Calculated properties

rev-vdW-DF2 run on HCO* on CH₂CHCH₂-precovered Ir(111), 2.9 CH₂CHCH₂ nm⁻², cell cross-section 1.03 nm^2 finished: shortest bond from adsorbate C to surface Ir = 1.94 Å, shortest bond from adsorbate O to surface Ir = 2.20 Å, C-H bond length within the adsorbate = 1.11 Å, C-O bond length within the adsorbate = 1.27 Å